Calculated properties

crystal  symmetry  method  remark  net spin moment [μ_B/atom]
cubic Zn9Cu7  Pm-3m  r2SCAN  -  0.0
Nd5AsS5  C2/m  r2SCAN  4f moments left out  0.0